DFT results

Pb3Nb2O8 [R-3m, #166]; HSE06; calculated smallest direct gap 4.368 eV
Mo3Ni [Cmmm]; HSE06 (remark: doubtful: it includes the strain energy of another functional's geometry); formation energy 0.13 eV per atom